Computed values

Calculations on Ge solute in (001)-oriented Si (−1.5% strain) in contact with H at Δμ = −0.08 eV with r²SCAN yield a specific surface energy of 0.353 J m⁻², a threshold chemical potential for clearing of -1.05 eV, a distance in chemical potential to a phase boundary of 0.062 eV and an energy of segregation of -0.0166 eV.
With r2SCAN+rVV10, we obtain for rock-salt NiH an enthalpy of formation of 0.0 eV/atom. Experimentally, it has a formation enthalpy of -4.4 kJ/mol.
Calculations on Ba3O(CO4) (space group Pnma) with r²SCAN yield a r2SCAN electronic dielectric constant of 3.60.
With r²SCAN, we obtain for Hf3PtGa5 (space group P-62m) a cell volume per atom of 17 Å3/atom.
Calculations on the (001) surface plane of TlAlCr2O8 (space group C2/m) with r²SCAN yield a semi-local DFT electron affinity (EA) of 4.26 eV and a semilocal ionisation potential IP = E_vac − E_V of 6.86 eV.
With PBEsol, we obtain for GaAlSiO5 (space group P-1) a theoretical density of 4.40 g/cm^3.
With DD-r2SCANH with spin-orbit coupling, we obtain for ordered Ba0.5Ca0.5N2O6 (space group I-4) a computed bandgap of 8.1 eV.
With r²SCAN, we obtain for RbBa3(N3)Te3 (space group P21/m) an enthalpy of formation of -1.3 eV/atom.
Calculations on Ti5(CN2)N5 (space group P4/mmm) with r²SCAN yield an enthalpy of formation of -1.4 eV/atom.
Calculations on Y5Pd2Tl (space group P4/mmm) with r²SCAN yield an enthalpy of formation of -0.5 eV/atom.
Calculations on a H interstitial defect in AcAlO3 (space group Pm-3m) with r²SCAN yield a binding energy E_b of one inserted H atom of -3.86 eV, a lattice volume expansion due to a single hydrogen interstitial of 4.9 Å^3 and a ΔM_tot of the cell on adding one H atom of 0.99 Bohr magnetons.
Calculations on scheelite-type PbWO4 with r²SCAN yield an enthalpy of formation of -2.1 eV/atom. Measurements on it find a formation enthalpy of -1122 kJ/mol (298 K).